Simulation summary

Task: estimate the optB88-vdW result for MnPbC2O6 (R-3m, rhombohedral).
Answer: net moment 0.50 μB per atom

Task: estimate the hybrid DFT (HSE06) result for Mn2GaLiO6 (R3, rhombohedral) (magnetic moments reversed on every other (0001) plane).
Answer: net moment 0.00 μB per atom

Q: What does mTASK give for FeBe5 (F-43m, cubic) (magnetic moments reversed on every other (111) plane)?
A: The net moment is 0.00 μB per atom.

Task: estimate the DFT (r2SCAN) result for FeCuCaGe2 (I-4m2, tetragonal) (+2.4% (001) biaxial strain) (remark: not the ground state).
Answer: net moment 0.55 μB per atom

Task: estimate the DFT (LDA) result for IrBa4O6 (R-3c, rhombohedral).
Answer: net moment 0.09 μB per atom

Q: What does hybrid DFT (HSE06) give for VTe (Cmcm) (+1.2% uniaxial strain along [100])?
A: The net moment is 0.00 μB per atom.

Q: What does DFT-PBEsol give for NiSmSi (I41md, tetragonal)?
A: The net moment is 1.87 μB per atom.

Q: What does DFT (r2SCAN) give for AlFe2Ti (P4/mmm, tetragonal)?
A: The net moment is 0.17 μB per atom.
In the lab, AlFe2Ti (phase not stated) shows a saturation moment per atom of 0.0275 μB (4.2 K).

Task: estimate the SOGGA result for AlCoRuTa (Pmmm, orthorhombic) (fixed TaRuCoCu cell).
Answer: net moment 0.00 μB per atom

Task: estimate the r2SCAN+rVV10 result for C6H18Cr2N12 (R-3) (at 1 GPa).
Answer: net moment 0.16 μB per atom

Task: estimate the hybrid DFT (HSE06) result for GaCoCr4S8 (F-43m, cubic).
Answer: net moment 1.00 μB per atom

Q: What does DFT (LDA) give for C4H24Cl2N8NiO8Te4 (P-1, triclinic)?
A: The net moment is 0.02 μB per atom.